Calculated properties

Pt₄HfYSi₂ [P6̄m2] by MS2 => density of states within about 0.2 eV of the Fermi level 0.185 states/eV per atom
AlB₃As₄ [R3m], pressurized to 16 GPa by DFT-PBEsol => density of states within about 0.2 eV of the Fermi level 0.147 states/eV per atom
MnTe [Cmc2₁], (100)-plane biaxial strain: +2.4%, cell clamped out of plane by PBEsol+DMFT => largest lasting moment of a d shell in the paramagnet 4.784 μB, largest instantaneous moment of a d shell 4.806 μB
Mg₂BaO₃ [Immm], +1.6% (100) biaxial strain by DFT-r2SCAN => volume 13 Å³ per atom
Zn₄Hg₂TeSSe₄ [C2], [100]–[010] shear strain: +1.2% by DFT-r2SCAN => theoretical band gap 0.8 eV
AuAgY₂Sr₂Se₆ [Amm2] by PET-OMAD-S (machine-learned potential) => transverse speed of sound in a polycrystal 1.575 km/s, elastic Debye temperature 181.5 K
Cu₄ZnRh [F4̄3m] by DFT-PBEsol => lowest optical phonon at the zone centre (negative if imaginary) 50.60 cm⁻¹, electron-phonon coupling constant λ 0.295, electrons' mean free path at 300 K 8.150 nm
Sc3C [R-3c] by r²SCAN+rVV10 => density of states within about 0.2 eV of the Fermi level 1.308 states/eV per atom
Ga₂InN₃ [P3m1], +2.4% (0001) biaxial strain by DFT-HSE06 => theoretical band gap 1.5 eV
Cd₂MgO₃ [Cc] by HSE12 => theoretical band gap 2.4 eV
In₂NiRh [P4/mmm] by r²SCAN+rVV10 => volume 16 Å³ per atom
TiTaHfAl5 [P4/mmm] by DFT-PBEsol => elastic constant C33 226.8 GPa, elastic constant C44 99.49 GPa, Poisson's ratio (Hill average) 0.221, longitudinal speed of sound in a polycrystal 5.855 km/s, transverse speed of sound in a polycrystal 3.503 km/s, elastic Debye temperature 453.9 K
Cd₃YLa₂ [P3̄m1] by DFT (LDA) (remark: doubtful: it includes the strain energy of another functional's geometry) => formation energy -0.3 eV per atom
OsY [P6₃/mmc] by optB88-vdW => formation energy -0.3 eV per atom
Al₃AuPd₂ [P4/mmm] by PET-OMat-S (machine-learned potential) => elastic constant C44 55.20 GPa, Poisson's ratio (Hill average) 0.387
NiAgP [F4̄3m] by DFT-PBEsol => resistivity at 300 K 17 μΩ cm